First-principles data

r2SCAN+rVV10 run on Rh_5 cluster on β-Si₃N₄(10-10) with 4.5 NH₂ and 4.5 NH groups per nm², lowest-energy geometry found, no chemical reaction with the support (remark: this method missed its lab check; an atom lies within the surface; may include a change of the surface itself) finished: binding energy per atom against isolated adatoms (positive if bound) = 1.43 eV, energy to detach one atom as an isolated adatom = 2.05 eV
r2SCAN+rVV10 run on 4-atom W cluster on the TiN(111) surface terminated with a monolayer of O substituting for the next N layer, lowest-energy geometry found, no chemical reaction with the support (remark: this method missed its lab check; an idealized termination) finished: binding energy per atom against isolated adatoms (positive if bound) = 1.06 eV, energy per atom relative to the bulk metal = 3.42 eV, binding energy per atom against free atoms (positive if bound) = 4.93 eV
r2SCAN+rVV10 run on a 2-atom Mo cluster on Si(100)-(2×1), with one NH2 and one H on each dimer, and every NH2 on the same side of the row, lowest form found, including any reaction with the surface (remark: this method missed its lab check; may include a change of the surface itself; an atom lies within the surface; includes the cost of raising sunken adatoms to the surface; it reacts with the surface, and a lower structure may well be missing) finished: binding energy per atom against isolated adatoms (positive if bound) = 0.49 eV
HSE06+D3(BJ)//r2SCAN+rVV10 run on a 2-atom Co cluster on α-cristobalite SiO2(101) with 4.9 F per nm², lowest form found, unreacted with the surface (remark: the same calculation in r2SCAN+rVV10 missed its lab check) finished: binding energy per atom against isolated adatoms (positive if bound) = 0.75 eV, energy to detach one atom as an isolated adatom = 1.51 eV, binding energy per atom against free atoms (positive if bound) = 0.84 eV
r2SCAN+rVV10 run on a 5-atom Rh cluster on monolayer MoTe2, lowest form found, unreacted with the surface (remark: this method missed its lab check) finished: binding energy per atom against isolated adatoms (positive if bound) = 0.69 eV, energy to detach one atom as an isolated adatom = 0.90 eV, energy per atom relative to the bulk metal = 2.04 eV, binding energy per atom against free atoms (positive if bound) = 3.75 eV
rev-vdW-DF2 run on a 5-atom Cu cluster on bare Ge(100), with buckled dimers (p(2×2)), lowest form found, unreacted with the surface (remark: the same calculation in r2SCAN+rVV10 missed its lab check; an atom lies within the surface; may include a change of the surface itself; includes the cost of raising sunken adatoms to the surface) finished: binding energy per atom against isolated adatoms (positive if bound) = 0.40 eV, energy to detach one atom as an isolated adatom = 0.59 eV
PBEsol run on α-Al₂O₃(0001)-supported Cu_5 cluster (bare support), lowest-energy geometry found, no chemical reaction with the support (remark: the same calculation in r2SCAN+rVV10 missed its lab check; the flat form isn't level) finished: binding energy per atom against isolated adatoms (positive if bound) = 1.48 eV, energy to detach one atom as an isolated adatom = 1.80 eV, energy per atom relative to the bulk metal = 1.39 eV, binding energy per atom against free atoms (positive if bound) = 2.69 eV, energy to split into adsorbed clusters of 3 and 2 atoms = 1.62 eV
PBEsol run on adsorbed Pt cluster of size n = 3 on Ag(111), lowest-energy geometry found, no chemical reaction with the support (remark: the same calculation in r2SCAN+rVV10 missed its lab check) finished: binding energy per atom against isolated adatoms (positive if bound) = 0.61 eV, energy to detach one atom as an isolated adatom = 1.11 eV, energy per atom relative to the bulk metal = 1.56 eV
PBEsol run on cluster of 4 Ru atoms on pristine, unpassivated wurtzite ZnO(10-10), lowest-energy geometry found, no chemical reaction with the support (remark: the same calculation in r2SCAN+rVV10 missed its lab check; rests on an intact structure that is metastable against reacting with the surface; its magnetic state differs between methods) finished: binding energy per atom against isolated adatoms (positive if bound) = 2.36 eV, energy to detach one atom as an isolated adatom = 3.49 eV, energy to split into adsorbed clusters of 2 and 2 atoms = 2.92 eV
PBEsol run on adsorbed W cluster of size n = 2 on Ir(111), lowest-energy geometry found, no chemical reaction with the support (remark: the same calculation in r2SCAN+rVV10 missed its lab check) finished: binding energy per atom against isolated adatoms (positive if bound) = -0.13 eV, energy to detach one atom as an isolated adatom = -0.26 eV, energy per atom relative to the bulk metal = 1.86 eV, binding energy per atom against free atoms (positive if bound) = 7.29 eV
RPBE run on adsorbed Nb cluster of size n = 6 on W(110), lowest-energy geometry found, no chemical reaction with the support (remark: the same calculation in r2SCAN+rVV10 missed its lab check) finished: binding energy per atom against isolated adatoms (positive if bound) = 0.45 eV, energy to detach one atom as an isolated adatom = 0.78 eV, energy per atom relative to the bulk metal = -0.05 eV, binding energy per atom against free atoms (positive if bound) = 6.43 eV, energy to split into adsorbed clusters of 4 and 2 atoms = 0.75 eV, energy to split into adsorbed clusters of 3 and 3 atoms = 0.83 eV
r2SCAN+rVV10 run on a 4-atom Sb cluster on bare AlN(10-10), lowest form found, unreacted with the surface (remark: this method missed its lab check) finished: binding energy per atom against isolated adatoms (positive if bound) = 0.88 eV, energy to detach one atom as an isolated adatom = 1.40 eV, binding energy per atom against free atoms (positive if bound) = 3.18 eV, energy to split into adsorbed clusters of 2 and 2 atoms = 0.65 eV
PBEsol run on Mg_2 cluster on monolayer WSe₂, lowest-energy geometry found, no chemical reaction with the support (remark: the same calculation in r2SCAN+rVV10 missed its lab check) finished: binding energy per atom against isolated adatoms (positive if bound) = 0.18 eV, energy to detach one atom as an isolated adatom = 0.36 eV, energy per atom relative to the bulk metal = 1.23 eV, binding energy per atom against free atoms (positive if bound) = 0.48 eV
r2SCAN+rVV10 run on 5-atom Ag cluster on θ-TaN(0001) with a full layer of NH in the sites of the next N, lowest-energy geometry found, no chemical reaction with the support (remark: this method missed its lab check; a larger cell may hold a lower, longer shape; the program warned about an electronic state; the slab's magnetism may be an artefact; an idealized termination) finished: binding energy per atom against isolated adatoms (positive if bound) = 1.25 eV, energy to detach one atom as an isolated adatom = 1.77 eV, energy per atom relative to the bulk metal = 1.39 eV, binding energy per atom against free atoms (positive if bound) = 1.78 eV, energy to split into adsorbed clusters of 3 and 2 atoms = 1.37 eV
HSE06+D3(BJ)//r2SCAN+rVV10 run on 2-atom Mo cluster on bare Si0.5Ge0.5(100), with buckled dimers (p(2×2)), lowest-energy geometry found, no chemical reaction with the support (remark: the same calculation in r2SCAN+rVV10 missed its lab check; may include a change of the surface itself; an atom lies within the surface; rests on an intact structure that is metastable against reacting with the surface; the program warned about an electronic state) finished: binding energy per atom against isolated adatoms (positive if bound) = 0.62 eV, energy to detach one atom as an isolated adatom = 1.25 eV
HSE06+D3(BJ)//r2SCAN+rVV10 run on adsorbed indium cluster of 2 atoms on clean MgO(100), lowest-energy geometry found, no chemical reaction with the support (remark: the same calculation in r2SCAN+rVV10 missed its lab check) finished: binding energy per atom against isolated adatoms (positive if bound) = 0.61 eV, energy to detach one atom as an isolated adatom = 1.22 eV, binding energy per atom against free atoms (positive if bound) = 1.54 eV